hercynite (ferrous aluminate) / PBE+U (remark: doubtful) / DOS near EF (about ±0.4 eV): 0.393 states/eV per atom
orthorhombic AlCu6Sn (No. 25), neutral V(Cu) (site 2 of 4), supercell of 32 atoms / PBEsol / DOS near EF (about ±0.4 eV): 0.305 states/eV per atom